Simulation summary

1. [TeO2(HO2)(OH)3]²⁻ in aqueous solution, octahedral, singlet, ligand bound by 1 O, protonated at O; ligand, in any protonation state: peroxide: B3LYP-D4/C-PCM with 12 explicit outer waters average Te–O(ligand) bond length 2.096 angstrom, average tellurium–oxo bond length 1.890 angstrom, d_avg(Te–OH) 2.016 angstrom, number of hydrogen bonds accepted from the solute by outer-shell water molecules 3, H-bond count with outer waters (solute as acceptor) 10